Calculated properties

r²SCAN gives Sn₃Sc (Pm3̄m, no. 221) a total magnetic moment per atom of 0.0 Bohr magnetons per atom.